First-principles data

GaAs (gallium arsenide) in F-43m, ordered alloy with N substituting for 1 of 8 As atoms, Ga8As7N (F-43m), uncharged cell, stretched in the [111] direction with all other strains free to relax
functional: r2SCAN
remark: the structure may change to another form before the highest stress
smallest gallium–nitrogen separation at maximum stress between atoms that were neighbours at zero strain: 1.94 Å
maximum Ga–N bond length at peak stress (bonds as defined in the unstrained crystal): 4.18 Å
smallest gallium–arsenic separation at maximum stress between atoms that were neighbours at zero strain: 2.36 Å
maximum Ga–As bond length at peak stress (bonds as defined in the unstrained crystal): 3.00 Å

GaN (gallium nitride) in F-43m, pure shear stress on the (111) plane in the [11-2] direction
functional: r2SCAN
smallest gallium–nitrogen separation at maximum stress between atoms that were neighbours at zero strain: 1.94 Å
maximum Ga–N bond length at peak stress (bonds as defined in the unstrained crystal): 2.04 Å